DFT results

- α-quartz SiO2 (P3221), Ir on Si's site, charge +2, spin 1/2, about C2 symmetry: r2SCAN on HSE06 geometries net spin on all the Ir atoms 0.46 electrons, net spin on all the O atoms 0.54 electrons, net spin on all the Si atoms 0.01 electrons
- aqueous cleavage of the Si-H bond of Si(OSiH3)3-H (a cluster model of silicon's native oxide) by water (helped by H3PO4), 3 additional explicit water molecules, 1 M etchant, associative pathway, not the lowest path found: LC-ωPBE-D3(BJ)/SMD//B3LYP-D4 (remark: this method missed its lab check) Gibbs energy barrier at 25 °C (largest rise from the reactants or any minimum reached first) 113.6 kJ/mol
- SOCl₂ adsorbed on Ru(0001)-(2×2)-O with 0.25 ML O in hcp hollows, associative (non-dissociative) adsorption at 0.99 nm⁻²: r2SCAN+rVV10 (remark: at best metastable, as a reacted form is lower in r2SCAN+rVV10) shortest bond from adsorbate O to surface Ru 2.22 Å, largest change in S-O bond length on adsorption 0.047 Å, largest change in S-Cl bond length on adsorption -0.019 Å
- amorphous silicon oxycarbide with 9% C and no H (modelled as Si42C10O64), reaction Si-C + H2 → Si-H + H-C of one molecule with one Si-C bond, at one 1.89 Å bond picked as typical, with the attacked Si bonded to 3 O and 1 C, and the leaving C to 4 Si at angles of 107°, 114° and 117° to the bond: transition-state theory on r2SCAN+rVV10 (remark: not checked against measurements; the glass is a bond-switching model; other bonds change too; may be several orders of magnitude too high; no tunnelling or back reaction) log10 of the rate constant in s⁻¹ (once the molecule is beside the bond, 25 °C) -45.9, log10 of the rate per bond in s⁻¹ (in equilibrium with the gas at 1 bar, 25 °C) -47.3
- reduced-density amorphous InGaZnO₄ (ρ = 5.53 g cm⁻³), Ga atom (with a share of the trapped electrons; neighbours O at 1.88, 1.93 and 1.95 Å; nearest metal Zn at 2.55 Å; 1.63 Å from the defect) at an O vacancy (charge 0; the missing O was bonded to 1 In, 1 Ga and 2 Zn; nearest metals Ga at 1.6 Å, Zn at 1.8 Å, In at 2.2 Å, Zn at 2.6 Å and Ga at 3.5 Å): r2SCAN ΔSCF (remark: not checked against measurements; a learned potential made the glass) core-level Ga 2p binding-energy shift (relative to its element's mean in the defect-free film) -0.48 eV
- polar Pca2₁ phase of HfO₂ with 6.25 cat.% La and 6.25 cat.% Nb, mechanically free, single Hf₂₈La₂Nb₂O₆₄ SQS, monodomain, long axis as 1, polarization as 3, sign of P taken from the fluorite reference: DFT-PBEsol (remark: not checked against measurements) elastic constant C11 351 GPa, elastic constant C22 381 GPa, elastic constant C33 363 GPa, elastic constant C23 131 GPa, elastic constant C13 110 GPa, elastic constant C12 143 GPa
- H-terminated Si(110) (one H per top-layer Si atom), reaction Si-H* + MoO2Cl2 → Si-MoO2Cl* + HCl, surface cell area 1.25 nm²: HSE06-D3(BJ)//r2SCAN+rVV10 (remark: not checked against measurements; the product isn't quite the equation's) reaction energy (from the separated reactants to the separated products) 0.47 eV
- free-standing (100) slab of monoclinic (P21/c) HfO₂ with 3 cation layers, clean surface: r2SCAN on r2SCAN+rVV10 geometries (remark: not checked against measurements; it may have no barrier to the lower form; only metastable) surface energy (mean of both faces) 2.31 J/m2, energy relative to the bulk monoclinic (P21/c) phase 1310.1 meV per cation, magnitude of the difference between its faces' vacuum levels 1.14 eV
- rhenium cluster (n = 4) on a bare alpha-phase Al₂O₃(0001) substrate, unreacted on the surface: DFT-PBEsol (remark: the same calculation in r2SCAN+rVV10 missed its lab check; the flat form isn't level) energy of the heaped or upright form less the flat-lying form -0.16 eV
- Al impurity at the Σ5 (210)[001] symmetric tilt grain boundary in face-centered cubic Ir, one impurity atom per 0.83 nm²: RPBE (remark: only its sign in r2SCAN was checked against measurements; the fracture surfaces are metastable) Rice-Wang change in the work of separation per solute atom (negative if embrittling) (solute at its most stable site on either fracture surface) -0.42 eV
- zinc-blende BP, interstitial Mg (Mgᵢ), optimal growth conditions for doping, Mg at -0.91 eV on a chemical-potential scale where the pure element is 0: r2SCAN with HSE06 band edges (remark: a lower state may be missing; not checked against measurements) formation energy with Fermi level at valence band top (charge +2) 4.12 eV, formation energy with Fermi level at valence band top (charge +1) 5.76 eV, formation energy with Fermi level in mid gap 6.08 eV
- wet-etch reaction in which aqueous F⁻ breaks the Ge-H bond of a GeH(SiH₃)(OH)-H cluster modeling SiGe, 3 additional explicit water molecules, 1 M etchant, associative mechanism: ωB97M-V/SMD//B3LYP-D4 (remark: this method missed its lab check; no saddle was found, so a constrained structure stands in for it) electronic energy of the first transition state relative to the separated reactants (Ge-F forms) -1.7 kJ/mol, electronic energy of the second transition state relative to the separated reactants (Ge-H breaks) 91.9 kJ/mol